Simulation summary

When RbNaLi₃Br₅ (P2₁) is calculated with r2SCAN, the atomic volume is 30.3 Å³ per atom.

We ran r2SCAN on CeScPaO₆ (Imm2) (without spin polarization) and found that its density ρ is 7.62 g cm⁻³ and its cohesive energy E_c is 7.30 eV/atom.

When Ruddlesden–Popper Sr₃V₂O₇ is calculated with r²SCAN+U, the calculated minimum vertical gap between the valence and conduction bands is 0.60 eV.

When ScBe₂CN (P3m1) is calculated with r²SCAN+rVV10, the atomic volume is 8.6 Å³ per atom.